Simulation summary

Q: What does PBEsol give for a neutral Ru vacancy in Zr3RuFe2 (P4/mmm) (24-atom cell)?
A: The average DOS within approximately ±0.4 eV of the Fermi level is 0.669 states/eV per atom, the spin polarization near EF is 11.41 %, the total spin moment ms of the cell is 1.514 Bohr magnetons and the largest single-site spin moment (m_max) is 0.443 Bohr magnetons.